Compound  System  Theory  Remark  Core-level Ru 3d5/2 binding energy (from the Fermi level, calibrated to one measured line) [eV]  Core-level Ru 3d5/2 binding-energy shift (relative to the substrate's own line) [eV]
clean Ru(0001)  surface Ru atom (bonded to H and 9 Ru, and to Si of the adsorbate; 0.1 Å above the adsorbate-free surface's top heavy atom) beside reacted SiH(NMe2)3 (split into C6H18N3Si (on Ru) and H (on Ru)), coverage 0.99 per nm²  PBEsol ΔSCF on r2SCAN+rVV10 geometries  its lab check passed, but had no case like this; other products may be lower  279.66  -0.33